Simulation summary

According to r²SCAN+rVV10, an unsupported w-ZnO(0001) film (P6_3mc, 7 cation layers) (p(2×2), +P face capped with 2 OH⁻ and −P face with 2 H⁺, 1 Mg on Zn sites per 36 Å², dopants in the central layers) (remark: not checked against measurements) has a solution energy (taking up rock-salt MgO and giving off wurtzite ZnO) of 0.245 eV per Mg.
According to one-shot HSE06 on r²SCAN+rVV10 orbitals and geometries, a freestanding (001)-oriented ZrO2 thin film 6 cation layers thick, cut from the ferroelectric orthorhombic Pca2_1 phase (polar axis along c, 1×2 supercell (53 Å²) with 2 OH⁻ adsorbed on the positive surface and 2 H⁺ on the negative surface, 1 Mg substituting for Zr and 1 oxygen vacancy, dopants in the outermost cation layer of the negative polar surface) (remark: not checked against measurements) has a solution energy of Mg taking up rock-salt MgO and giving off monoclinic ZrO2 of -0.120 eV per Mg.
At the LDA on r²SCAN+rVV10 geometries level, a freestanding (100)-oriented HfO2 thin film 6 cation layers thick, cut from the ferroelectric orthorhombic Pca2_1 phase (polar axis c, bare 1×2 supercell (51 Å²), 1 Mg_Hf and 1 V_O in the middle layers) (remark: not checked against measurements; the doped film is only metastable; includes a rearrangement of a face) shows a solution energy of Mg taking up rock-salt MgO and giving off monoclinic HfO2 of 1.533 eV per Mg and a magnitude of the doping-induced change in the vacuum-level step of 0.20 eV.